Simulation summary

compound, case, theory, remark, "In 3d5/2 BE (vs. E_vac of the adsorbate-free surface, one-point calibration to experiment) [eV]"
bare amorphous InGaZnO4, "surface In atom (bonded to 3 O, and to C of the adsorbate; 0.5 Å below the adsorbate-free surface's top heavy atom) beside reacted ZnMe2 (split into CH3Zn (on O) and CH3 (on In)), coverage 0.86 per nm²", PBEsol ΔSCF on r²SCAN+rVV10 geometries, "its lab check passed, but had no case like this; one small patch, and a learned potential made the glass; its calibration, in a metal, may not carry over; other products may be lower", 450.17